Computed values

1. Al2Ti [Cmmm], stoichiometric, a < b: RPBE + transition-state theory with r2SCAN vibrations (remark: the same calculation in r2SCAN missed its lab check on diffusion in compounds; a lower path may exist) Arrhenius activation energy at 300 °C of the net-transport (not tracer) diffusivity of Ti (along c) 3.79 eV, log10 of the net-transport (not tracer) diffusivity of Ti in cm²/s at 100 °C (along c) -51.4, log10 of the net-transport (not tracer) diffusivity of Ti in cm²/s at 300 °C (along c) -33.5, log10 of the net-transport (not tracer) diffusivity of Ti in cm²/s at 400 °C (along c) -28.6
2. the second transition state in the aqueous cleavage of the Si-O bond of Si(OSiH3)2(CH3)-OSiH3 (a cluster model of a low-k organosilicate) by water (helped by F⁻), 3 further explicit waters, etchant at 1 mol/L, associative path; at this point: Si-O breaks and H transfer: B3LYP-D4/C-PCM Si-O distance (bond to the leaving group) 2.386 Å, magnitude of the imaginary frequency 101 cm-1
3. ZrSi [Cmcm], Zr_Si-V_Si pair: RPBE + transition-state theory with r2SCAN vibrations (remark: the same calculation in r2SCAN missed its lab check on diffusion in compounds) log10 of the defect's own diffusion coefficient in cm²/s at 300 °C (along c) -22.3
4. clean Ru(0001), (ethylcyclopentadienyl)(pyrrolyl)ruthenium adsorbed, cell footprint 1.01 nm²: RPBE//r2SCAN+rVV10 (remark: not checked against measurements; crowded by its periodic images; the adsorbed molecule has a nearly broken bond) molecular adsorption energy (negative if bound) -1.21 eV
5. amorphous In-Ga-Zn oxide (In:Ga:Zn = 2:2:1), O atom (bonded to 2 In and 1 Ga; 3.32 Å from the defect) at interstitial H (charge -1; as a hydroxyl; nearest metals Zn at 2.5 Å, In at 2.6 Å, In at 2.6 Å, Zn at 2.9 Å and Ga at 3.0 Å): r2SCAN (remark: not checked against measurements; a learned potential made the glass; metals trap two of the electrons, and in HSE06 such forms are almost never as stable as charge +1; includes a lasting rearrangement of the glass; without the cell's charged background, about 0.2 eV higher per unit of positive charge; with the core hole its sign may differ) initial-state O 1s binding-energy shift (relative to its element's mean in the defect-free film) 0.44 eV, initial-state O 1s binding-energy shift (relative to the same atom without the defect) 0.08 eV
6. Cu2O(100) with bridging OH at an areal density of 5.6/nm², standing in for copper's native oxide, reaction O-H* + butanal → O-(butanal·H)*, cell footprint 1.43 nm²: r2SCAN+rVV10 (remark: this method missed its lab check on barriers) activation barrier (from the adsorbed state) 1.45 eV, transition-state energy (relative to the separated reactants) 0.71 eV
7. amorphous indium gallium zinc oxide with an atomic ratio of In:Ga:Zn = 3:1:2, O atom (of a hydroxyl; neighbours Zn at 2.01 Å (which has 5 O), Zn at 2.04 Å (4 O), Zn at 2.08 Å (5 O); H at 1.007 Å; 1.01 Å from the defect) at interstitial H (charge +1; as a hydroxyl; nearest metals Zn at 2.3 Å, Zn at 2.3 Å, Zn at 2.5 Å, In at 2.6 Å and In at 2.7 Å): LAK with a full core hole on r2SCAN geometries (remark: such values missed their lab check; a learned potential made the glass) shift of the onset of the O K-edge absorption (relative to the same atom without the defect) 1.67 eV, shift of the centroid of the O K-edge absorption (relative to the same atom without the defect) 0.88 eV
8. CH3CHCH* → CH3CCH* + H* step on the Si-terminated PtSi(011) slab (axes b < a < c): rev-vdW-DF2 C-H distance in the transition state (breaking bond) 1.38 Å, magnitude of the transition state's imaginary frequency (rigid slab) 842 cm-1, net Bader charge on the adsorbate in the transition state -0.99 e, zero-point correction to the forward barrier -0.17 eV
9. tetragonal P42/nmc phase of HfO2 with La (6.25% of cation sites) and Y (6.25% of cation sites), charge-balanced by vacancies on 3.12% of the O sublattice, fully relaxed, single Hf28La2Y2O62 SQS: r2SCAN+rVV10 (remark: this method missed its lab check; the tetragonal cell is distorted, and is tetragonal only on average) mean static permittivity (at fixed strain) 34.1, lowest principal static permittivity (at fixed strain) 21.9, middle principal static permittivity (at fixed strain) 36.4, highest principal static permittivity (at fixed strain) 44.0
10. bare monoclinic HfO2(001) substrate, ordered monolayer of the carboxylic acid C12H24O2 (R-COOH → RCOO* + H*, R = undecyl, H* on a surface anion), coverage 2.53 molecules nm⁻², 2 per surface cell: BEEF-vdW on rev-vdW-DF2 geometries (remark: not checked against measurements; includes a rearrangement of the surface) reaction energy per molecule (from the uncoated surface and the gas, negative if favourable) -2.70 eV
11. dissociation of adsorbed Al(CH3CH(CH2)CH3)2Br into adsorbed Al(CH3CH(CH2)CH3)Br and CH3CH(CH2)CH3 on Al/Sc-terminated Al3Sc(111): RPBE//rev-vdW-DF2 activation barrier from the adsorbed reactant 0.68 eV, energy of the transition state relative to the gas-phase reactant 0.38 eV
12. gaseous Rh(hfac)(cod), name: (1,5-cyclooctadiene)(hexafluoroacetylacetonato)rhodium: binary-encounter-Bethe (BEB) theory on Hartree-Fock orbitals with an ωB97M-V threshold (remark: not checked against measurements; Hartree-Fock's electronic state may differ from DFT's) peak total electron-impact ionization cross section 38.2 Å², electron energy at the peak of the ionization cross section 92 eV
13. a-TiO2 (4.1 OH/nm²), reaction O-H* + RuCpEt(CO)2 → O-Ru(C5H5)(CO)2* + C2H6 (RuCpEt(CO)2 = dicarbonyl(cyclopentadienyl)(ethyl)ruthenium), cell footprint 1.46 nm²: optB88-vdW//r2SCAN+rVV10 (remark: not checked against measurements; one patch of a glass that a learned potential made) reaction energy (from the separated reactants to the adsorbed products) -1.66 eV, reaction energy (from the separated reactants to the separated products) -1.27 eV, desorption energy of the gaseous product 0.38 eV
14. amorphous indium gallium zinc oxide with an atomic ratio of In:Ga:Zn = 1:3:2, O atom (bonded to 2 Ga and 1 Zn at 1.82 to 1.97 Å) (the higher in coupling of 2 such), defect-free, melt-quenched sample 5: HSE06 on r2SCAN geometries (remark: such values missed their lab check; a learned potential made the glass) quadrupole coupling C_Q of ¹⁷O 6.17 MHz
15. an O vacancy with added 2 H near the interface of amorphous HfO2 on amorphous InGaZn4O7, 1.8 Å into the amorphous InGaZn4O7 from interface 1: r2SCAN (remark: one site in one model; one charge is only metastable; the glass itself may hold the carrier; the same calculation in HSE06 missed its lab check) transition level above valence band of amorphous InGaZn4O7 (+1/0) 1.77 eV
16. C-type (bixbyite) In2O3(111) without adsorbates, C atom (in C3H9Si; bonded to 3 H and Si; C-Si 1.86 Å; one of 2 alike) of the adsorbed product of the step SiMe3(NMe2) → SiMe3* + NMe2*, adsorbed at a surface density of 0.56 × 10¹⁴ per cm²: PBEsol ΔSCF on r2SCAN+rVV10 geometries (remark: not checked against measurements; the product may have lower forms) core-level C 1s binding-energy shift (relative to C bonded to 3 H and Si in gaseous SiMe3(NMe2)) -0.64 eV
17. GaN [P63mc], Si on Ga's site at the prismatic stacking fault on (11-20), with a shift of 1/2[1-101], charge +1: r2SCAN (remark: not checked against measurements) segregation energy (on the site nearest the fault plane, negative if bound) 0.037 eV, segregation energy (on the lowest site near the fault, negative if bound) -0.208 eV
18. gaseous SiMe3(OiPr), name: isopropoxytrimethylsilane: ωB97M-V//ωB97X-D3(BJ) change in the cation's energy on relaxing from the neutral's geometry -0.41 eV
19. (100) silicon with a 2×1 dimer reconstruction and every dimer atom singly H-terminated, etch step (*Si)2(*SiH)SnH + F2(g) → (*Si)(*SiH)SnHF + *SiF (F2 breaking the Sn-Si back bond; Sn in place of the reacting Si atom), computational cell spanning 1.18 nm² in the surface plane: rev-vdW-DF2//r2SCAN+rVV10 (remark: not checked against measurements) reaction energy (from the separated reactants to the product) -5.97 eV
20. substitutional tantalum at the Hf site in the 180° polarization domain wall lying on (010) in Pca2_1 Hf0.5Zr0.5O2, tetragonal distortion in antiphase across a Pbca-like boundary, polar layers not offset, cation planes alternating along the c axis, net charge +1, defect at nonpolar parent coordinates (0, 0, 0), 53 Å² of boundary per defect, boundary motion with O traversing the cation plane: LDA on r2SCAN+rVV10 geometries (remark: not checked against measurements; uncorrected for its images' field, which can attract the wall) barrier for the wall to step through the defect (easier direction) 0.877 eV, barrier for the wall to step through the defect (harder direction) 0.893 eV, highest overall climb for the wall to pass the defect (easier direction) 0.908 eV, highest overall climb for the wall to pass the defect (harder direction) 0.908 eV
21. gas-phase DEA channel IrO(OH)2 + e⁻ → IrO(OH) + OH⁻: r2SCAN-D4//ωB97X-D3(BJ) (remark: not checked against measurements) thermochemical threshold energy at 0 K 1.62 eV
22. pristine monoclinic ZrO2(-111), Cl atom (in Cl4Si2; bonded to Si; Cl-Si 2.03 Å; one of 2 alike) of reacted Si2Cl6 (split into Cl4Si2 (on O and Zr) and 2 × Cl (on Zr)), adsorbed at a surface density of 0.75 × 10¹⁴ per cm²: HSE06 ΔSCF on r2SCAN+rVV10 geometries (remark: not checked against measurements; other products may be lower) core-level Cl 2p3/2 binding-energy shift (relative to Cl bonded to Si in gaseous Si2Cl6) -0.99 eV
23. low-density a-InGaZnO4 (ρ = 5.24 g/cm³), O atom (bonded to 2 In and 1 Ga at 1.82 to 2.23 Å), defect-free, melt-quenched sample 3: r2SCAN with semicore states (remark: such values missed their lab check; a learned potential made the glass; the sign means little, as η is near 1) quadrupole coupling C_Q of ¹⁷O 4.60 MHz
24. inward transport of carbon atoms at the (100)-oriented iridium surface, C coverage 1.7 × 10¹⁴ cm⁻², on-surface → subsurface (to 2.15 Å depth), lowest-energy site for each: r2SCAN+rVV10 + harmonic transition-state theory on rescaled rev-vdW-DF2 geometries and vibrations (remark: the real surface reconstructs, unlike this one) log10 of the rate constant in s⁻¹ (200 °C) -16.8, log10 of the rate constant in s⁻¹ (300 °C) -11.6, log10 of the rate constant in s⁻¹ (400 °C) -7.9